DFT results

[r²SCAN] BaIr2Ga2B (P4/mmm): ε′(633 nm) = 6.7, imaginary dielectric function ε_2(633 nm) = 17
[r²SCAN] HfPdCuSi2 (I-4m2): ε′(633 nm) = 7.8, imaginary dielectric function ε_2(633 nm) = 20
[r²SCAN] hexagonal LaRu₃B₂ (P6/mmm): ε′(633 nm) = 0.74, imaginary dielectric function ε_2(633 nm) = 14
[r²SCAN] cubic BaPt₃Ge₃ (Pm3̄n): ε′(633 nm) = -7.7, imaginary dielectric function ε_2(633 nm) = 11
[r²SCAN] hexagonal Y₃Mg₃Ir₂Al (P6̄2m): ε′(633 nm) = -7.1, imaginary dielectric function ε_2(633 nm) = 22
[r²SCAN] tetragonal ordered BaIn₃.₅Ga₀.₅ (P4̄m2): ε′(633 nm) = -0.82, imaginary dielectric function ε_2(633 nm) = 25
[r2SCAN+U] rhombohedral Pu₂Br₄F (R3̄m): ε′(633 nm) = 4.6, imaginary dielectric function ε_2(633 nm) = 0.28
[r²SCAN] YPd4Ga6 (P-6m2): ε′(633 nm) = -13, imaginary dielectric function ε_2(633 nm) = 17
[r²SCAN] hexagonal DyCd₂ (P6/mmm): ε′(633 nm) = -7.4, imaginary dielectric function ε_2(633 nm) = 12
[r²SCAN] orthorhombic Hf₃Zn₅ (Cmcm): ε′(633 nm) = -6.7, imaginary dielectric function ε_2(633 nm) = 15
[r²SCAN] tetragonal Nb₃Mn₂Ru (P4/mmm): ε′(633 nm) = 18, imaginary dielectric function ε_2(633 nm) = 41
[r²SCAN] tetragonal MgHfRh₂ (P4/mmm): ε′(633 nm) = -5.3, imaginary dielectric function ε_2(633 nm) = 16